Q: What does r²SCAN give for Zr5CrSb2 (space group I4/mcm)?
A: The D(EF) is 0.75 per eV per atom.

Q: What does r²SCAN give for Sc5As4S (space group I4/m)?
A: The worst-axis resistivity scaling figure of merit ρ0 × λ is 28.3 ×10⁻¹⁶ Ω m².